Calculated properties

[r2SCAN] tetragonal Zr₃MoRh₂ (P4/mmm): nearest-neighbour Zr–Rh distance = 2.81 Å, nearest-neighbour Zr–Mo distance = 2.85 Å
[r2SCAN] tetragonal Sc₃Ru₂Au (P4/mmm): nearest-neighbour Sc–Ru distance = 2.73 Å, nearest-neighbour Sc–Au distance = 2.91 Å
[r2SCAN] tetragonal YAu₂Ga₂ (P4/nmm): nearest-neighbour Au–Ga distance = 2.46 Å, nearest-neighbour Y–Ga distance = 3.26 Å
[r2SCAN] orthorhombic BaSrPd₃P₃ (Immm): NN P–P separation = 2.24 Å, nearest-neighbour Pd–P distance = 2.46 Å, nearest-neighbour Sr–Pd distance = 3.17 Å, nearest-neighbour Ba–P distance = 3.28 Å